Calculated properties

| compound | space group | method | remark | formation energy [eV atom⁻¹] |
|---|---|---|---|---|
| HfZrW2Mo2 | Imm2, orthorhombic | SevenNet-0 (machine-learned potential) | - | -0.27 |
| Au2In6Sn | P-3m1, trigonal | PBE+D3(BJ) | doubtful: it includes the strain energy of another functional's geometry | -0.11 |
| ZrSnSe4 | Imma, orthorhombic | GGA-PBE | - | -0.78 |
| LiAu2As2 | I4/mmm | PET-OMAD-S (machine-learned potential) | - | -0.05 |